Simulation summary

| formula | space group | method | r²SCAN bandgap excluding SOC [eV] |
|---|---|---|---|
| PtLiF5 | C2/c | r²SCAN | 1.09 |